{"formula": "MgCl2 on MoS2", "xc": "r2SCAN+rVV10 with HSE06 band edges", "CBM of MgCl2 relative to MoS2 [eV]": 2.42}
{"formula": "bilayer with GeH on top of MoS2", "xc": "r2SCAN+rVV10 with HSE06 band edges", "CBM of GeH relative to MoS2 [eV]": 1.02}